an isolated pair of neutral Mg and Sn atoms (lowest electronic state found, the interaction energy over the bare nuclei's repulsion) was studied in scalar-relativistic r²SCAN (remark: not checked against measurements), where its screening function of the repulsive pair potential at 0.2 Å equals 0.248, its screening function of the repulsive pair potential at 0.25 Å equals 0.191, its screening function of the repulsive pair potential at 0.3 Å equals 0.152, its screening function of the repulsive pair potential at 0.35 Å equals 0.123, its screening function of the repulsive pair potential at 0.4 Å equals 0.100 and its screening function of the repulsive pair potential at 0.45 Å equals 0.0811.
the gas-phase reaction Nb(NtBu)I3 → Nb(NtBu)I2 + I was studied in a collision-limit estimate on ωB97M-V//PBE0-D3(BJ) (remark: not checked against measurements; unsure, as CCSD(T) disagrees), where its upper-limit estimate of log10(k_∞ / s⁻¹) at T = 200 °C equals -12.9, its upper-limit estimate of log10(k_∞ / s⁻¹) at T = 300 °C equals -7.4 and its upper-limit estimate of log10(k_∞ / s⁻¹) at T = 400 °C equals -3.5.
Within ωB97M-V//ωB97X-D3(BJ), the gas-phase ion-pair formation e⁻ + Ru(EtCp) → Ru⁺ + EtCp⁻ + e⁻ (remark: not checked against measurements; unsure, as CCSD(T) disagrees; an atom's spin-orbit lowering may be too small) is found to have a 0 K thermochemical limit for the reaction of 8.49 eV.
one excess H2O in molecular or dissociated (2 OH) form in a-InGaZnO4 with its density lowered to 4.75 g/cm³ (at a site beside a void where it rests at charge 0 as two hydroxyls, with O bonded to Zn at 2.00 Å, In at 2.30 Å, In at 2.51 Å, and O bonded to Zn at 2.01 Å, In at 2.19 Å, Fermi level at the conduction band minimum, against water vapour) was studied in HISS (remark: a learned potential made the glass; not checked against measurements, and a related check on crystals missed; without dispersion; one site in one model), where its formation energy in charge state 0 equals -0.90 eV.